DFT results

At the HSE06 ΔSCF on r2SCAN+rVV10 geometries level, a C atom (in C3H9HfNO; bonded to 3 H and C) of the adsorbed product of the step (O)2Hf(NEtMe)2* + H2O → (O)2Hf(NEtMe)(OH)* + HNEtMe (earlier: Hf(NEtMe)4 binds at O-H and loses NEtMe as HNEtMe, then the grafted group loses NEtMe as HNEtMe to another O-H) on hydroxyl-covered monoclinic HfO2(-111) with OH densities of 2.3 nm⁻² (terminal) and 2.3 nm⁻² (bridging) (adsorbate coverage of 0.76 per nm²) (remark: not checked against measurements; the product may have lower forms) shows a shift in C 1s binding energy from that of C bonded to 3 H and another C in tetrakis(ethylmethylamino)hafnium vapour of 0.07 eV.
According to DFT-r2SCAN, Re-doped Σ7 (21-30)[0001] symmetric tilt grain boundary of hcp Ru (one segregated atom for every 0.61 nm² of boundary) (remark: this method missed its lab check) has a segregation energy at the most stable site, relative to a substitutional site in bulk Ru (negative = favorable segregation) of -0.15 eV.